Task: estimate the HSE06+SOC result for marcasite-type RuSb<sub>2</sub>.
Answer: undoped conductivity over relaxation time (a, 300 K) 0.00011 ×10¹⁸ per Ω m s, undoped conductivity over relaxation time (a, 600 K) 0.050 ×10¹⁸ per Ω m s, undoped conductivity over relaxation time (a, 900 K) 0.54 ×10¹⁸ per Ω m s, undoped conductivity over relaxation time (b, 300 K) 0.00011 ×10¹⁸ per Ω m s, undoped conductivity over relaxation time (b, 600 K) 0.053 ×10¹⁸ per Ω m s and undoped conductivity over relaxation time (b, 900 K) 0.57 ×10¹⁸ per Ω m s

Task: estimate the DFT-r2SCAN result for EuAl2S4 (space group Cccm) (at 300 K).
Answer: lattice thermal conductivity 4.1 W/(m K), isotopically pure lattice thermal conductivity 4.1 W/(m K), lattice thermal conductivity in 100 nm grains 3.0 W/(m K), lattice thermal diffusivity 2.6 mm²/s, isochoric heat capacity 1.55 MJ/(m³ K) and heat capacity weighted anharmonic linewidth percent of frequency 1.7

Task: estimate the DFT-r2SCAN result for NaSm2IrO6 (space group P21/c).
Answer: rms displacement at 298 K (Na, a) 0.090 Å, rms displacement at 298 K (Na, b) 0.083 Å, rms displacement at 298 K (Na, c) 0.082 Å, rms displacement at 298 K (Sm, a) 0.082 Å, rms displacement at 298 K (Sm, b) 0.068 Å and rms displacement at 298 K (Sm, c) 0.080 Å

Q: What does DFT-r2SCAN give for HgOHF (space group P2<sub>1</sub>2<sub>1</sub>2<sub>1</sub>)?
A: The nearest neighbours (O–H) is 1.01 Å, the nearest neighbours (H–F) is 1.49 Å and the nearest neighbours (Hg–O) is 2.11 Å.